Computed values

r2SCAN+D4 predicts that BiZnO2Cl (P4/nmm) has a calculated E_gap of 0.00 eV.
r2SCAN gives dicalcium phosphate (P-1) a calculated E_gap of 6.16 eV.
r2SCAN+rVV10 predicts that β-zirconium monosilicide has a calculated E_gap of 0.00 eV. Measurements on ZrSi (B27, Pnma) find a band gap of 0 eV (metallic, no gap).
r2SCAN+rVV10 gives the La-Pd-Pb compound LaPd2Pb (Pmma) a calculated E_gap of 0.00 eV.